Computed values

Within r2SCAN-D4//ωB97X-D3(BJ), the gas-phase dissociative electron attachment e⁻ + GaMe2(NC4H8) → GaMe(NC4H8) + CH3⁻ (ligand: pyrrolidino) (remark: not checked against measurements) is found to have a 0 K thermochemical limit for the reaction of 3.15 eV.
the gas-phase dissociative electron attachment e⁻ + AuCl(CNMe) → AuCl⁻ + CNMe (CNMe: methyl isocyanide) was studied in CCSD(T)//ωB97X-D3(BJ) (remark: not checked against measurements), where its 0 K thermochemical limit for the reaction equals 0.67 eV.
the gas-phase dissociative ionization e⁻ + Ta(NEt)I3 → Ta(NEt)I2⁺ + I + 2 e⁻ was studied in r2SCAN-D4//ωB97X-D3(BJ) (remark: not checked against measurements), where its 0 K thermochemical limit for the reaction equals 10.89 eV.
Within PBE0-D3(BJ)//ωB97X-D3(BJ), the gas-phase dissociative ionization e⁻ + TeCl(NMe2) → Te(NMe2)⁺ + Cl + 2 e⁻ (remark: not checked against measurements) is found to have a 0 K thermochemical limit for the reaction of 10.24 eV.
Within B2GP-PLYP-D3(BJ)//ωB97X-D3(BJ), the gas-phase ion-pair formation e⁻ + Sn(O)Me → SnMe⁺ + O⁻ + e⁻ (remark: not checked against measurements) is found to have a 0 K thermochemical limit for the reaction of 8.84 eV.
the gas-phase DEA channel Ga(O₂CH) + e⁻ → Ga⁻ + O₂CH was studied in r2SCAN-D4//ωB97X-D3(BJ) (remark: not checked against measurements; an atom's spin-orbit lowering may be too small), where its 0 K thermochemical limit for the reaction equals 4.11 eV.
Within PBE0-D3(BJ)//ωB97X-D3(BJ), the gas-phase dissociative electron attachment e⁻ + SiPhCl3 → SiPhCl2 + Cl⁻ (remark: not checked against measurements) is found to have a 0 K thermochemical limit for the reaction of 1.10 eV.
the Hf⁺ + NH₂ + 2e⁻ product channel in the electron ionization of gas-phase Hf(NH₂) was studied in B2GP-PLYP-D3(BJ)//ωB97X-D3(BJ) (remark: not checked against measurements; an atom's spin-orbit lowering may be too small), where its 0 K thermochemical limit for the reaction equals 10.92 eV.
the dissociative attachment process e + C₂F₅ → F⁻ + C₂F₄ in the gas phase (parent molecule: pentafluoroethyl radical) was studied in ωB97M-V//ωB97X-D3(BJ) (remark: not checked against measurements), where its 0 K thermochemical limit for the reaction equals -0.22 eV.
the gas-phase dissociative ionization e⁻ + IrCp(C2Me2) → Ir(C2Me2) + Cp⁺ + 2 e⁻ (C2Me2: 2-butyne) was studied in r2SCAN-D4//ωB97X-D3(BJ) (remark: not checked against measurements), where its 0 K thermochemical limit for the reaction equals 12.91 eV.
the dipolar dissociation (DD) channel e⁻ + O₃ → O⁻ + [O₂]⁺ + e⁻ (gas phase) (parent molecule: ozone) was studied in r2SCAN-D4//ωB97X-D3(BJ) (remark: not checked against measurements), where its 0 K thermochemical limit for the reaction equals 11.86 eV.
the gas-phase dissociative electron attachment e⁻ + (CH2SiCl2)2 → C2H4Cl3Si2 (SMILES Cl[Si]1C[Si](Cl)(Cl)C1) + Cl⁻ (parent molecule: 1,1,3,3-tetrachloro-1,3-disilacyclobutane) was studied in ωB97M-V//ωB97X-D3(BJ) (remark: not checked against measurements), where its 0 K thermochemical limit for the reaction equals 1.23 eV.
Within r2SCAN-D4//ωB97X-D3(BJ), the dissociative attachment process e + CHBr₂ → H⁻ + CBr₂ in the gas phase (remark: not checked against measurements) is found to have a 0 K thermochemical limit for the reaction of 3.11 eV.
Within B2GP-PLYP-D3(BJ)//ωB97X-D3(BJ), the gas-phase dissociative electron attachment e⁻ + BH(NEtMe) → B(NEtMe) + H⁻ (remark: not checked against measurements) is found to have a 0 K thermochemical limit for the reaction of 2.50 eV.
the gas-phase dissociative electron attachment e⁻ + Hf(iPr)(OMe)3 → Hf(iPr)(OMe)2 + OCH3⁻ was studied in r2SCAN-D4//ωB97X-D3(BJ) (remark: not checked against measurements), where its 0 K thermochemical limit for the reaction equals 3.79 eV.
the gas-phase ion-pair formation e⁻ + Hf(SMe)4 → Hf(SMe)3⁺ (rearranged) + SMe⁻ + e⁻ was studied in ωB97M-V//ωB97X-D3(BJ) (remark: not checked against measurements), where its 0 K thermochemical limit for the reaction equals 8.36 eV.
the gas-phase electron-impact dissociative ionization e + Pt(CO)₂(PH₃) → Pt(CO)₂⁺ + PH₃ + 2e was studied in B2GP-PLYP-D3(BJ)//ωB97X-D3(BJ) (remark: not checked against measurements), where its 0 K thermochemical limit for the reaction equals 10.16 eV.
Within r2SCAN-D4//ωB97X-D3(BJ), the gas-phase dissociative electron attachment e⁻ + RhCp(N2) → RhCp⁻ + N2 (remark: not checked against measurements; a ground state's spin is unsure) is found to have a 0 K thermochemical limit for the reaction of 0.43 eV.
the gas-phase dissociative ionization e⁻ + RhCp(CO)(PF3) → RhCp(PF3)⁺ + CO + 2 e⁻ was studied in r2SCAN-D4//ωB97X-D3(BJ) (remark: not checked against measurements), where its 0 K thermochemical limit for the reaction equals 9.45 eV.
Within ωB97M-V//ωB97X-D3(BJ), the gas-phase EI fragmentation pathway Mg(SiH₃)Cl + e⁻ → Mg(SiH₃) + Cl⁺ + 2e⁻ (remark: not checked against measurements) is found to have a 0 K thermochemical limit for the reaction of 17.89 eV.
Within B2GP-PLYP-D3(BJ)//ωB97X-D3(BJ), the gas-phase ion-pair formation e⁻ + FeF2(CO) → FeF(CO)⁺ + F⁻ + e⁻ (remark: not checked against measurements) is found to have a 0 K thermochemical limit for the reaction of 9.41 eV.
Within B2GP-PLYP-D3(BJ)//ωB97X-D3(BJ), the gas-phase ion-pair formation e⁻ + Hf(OiPr)3 → Hf(OiPr)2⁺ + OiPr⁻ + e⁻ (remark: not checked against measurements) is found to have a 0 K thermochemical limit for the reaction of 9.15 eV.
Within PBE0-D3(BJ)//ωB97X-D3(BJ), the gas-phase EI fragmentation pathway SOF₄ + e⁻ → SF₄ + O⁺ + 2e⁻ (remark: not checked against measurements) is found to have a 0 K thermochemical limit for the reaction of 17.48 eV.
MoHF₃⁺ formation from gas-phase MoHF₄ (e⁻ + MoHF₄ → MoHF₃⁺ + F + 2e⁻) was studied in PBE0-D3(BJ)//ωB97X-D3(BJ) (remark: not checked against measurements), where its 0 K thermochemical limit for the reaction equals 13.27 eV.
Within B2GP-PLYP-D3(BJ)//ωB97X-D3(BJ), the gas-phase dissociative ionization e⁻ + Ni(MeCp)2 → Ni(MeCp) + MeCp⁺ + 2 e⁻ (remark: not checked against measurements; a ground state's spin is unsure) is found to have a 0 K thermochemical limit for the reaction of 10.94 eV.
dissociative electron attachment to gas-phase CBrI yielding CI⁻ + Br was studied in r2SCAN-D4//ωB97X-D3(BJ) (remark: not checked against measurements), where its 0 K thermochemical limit for the reaction equals 0.93 eV.
Within B2GP-PLYP-D3(BJ)//ωB97X-D3(BJ), the gas-phase EI fragmentation pathway WBr₃ + e⁻ → WBr₂ + Br⁺ + 2e⁻ (remark: not checked against measurements) is found to have a 0 K thermochemical limit for the reaction of 15.60 eV.
Within PBE0-D3(BJ)//ωB97X-D3(BJ), the gas-phase dissociative ionization e⁻ + AlMe2(O2CH) → AlMe2 + O2CH⁺ (rearranged) + 2 e⁻ (remark: not checked against measurements) is found to have a 0 K thermochemical limit for the reaction of 13.40 eV.
Within r2SCAN-D4//ωB97X-D3(BJ), the gas-phase dissociative electron attachment e⁻ + Rh(MeCp)(C2H4)2 → Rh(C2H4)2 + MeCp⁻ (remark: not checked against measurements) is found to have a 0 K thermochemical limit for the reaction of 1.90 eV.
Within r2SCAN-D4//ωB97X-D3(BJ), the dipolar dissociation (DD) channel e⁻ + AlF(OH) → F⁻ + [Al(OH)]⁺ + e⁻ (gas phase) (remark: not checked against measurements) is found to have a 0 K thermochemical limit for the reaction of 10.32 eV.
the gas-phase ion-pair formation e⁻ + Zn(NHtBu)2 → Zn(NHtBu)⁻ + NHtBu⁺ (rearranged) + e⁻ was studied in PBE0-D3(BJ)//ωB97X-D3(BJ) (remark: not checked against measurements), where its 0 K thermochemical limit for the reaction equals 7.00 eV.
Within CCSD(T)//ωB97X-D3(BJ), the dipolar dissociation (DD) channel e⁻ + PbBr₂ → Br⁻ + [PbBr]⁺ + e⁻ (gas phase) (remark: not checked against measurements) is found to have a 0 K thermochemical limit for the reaction of 6.90 eV.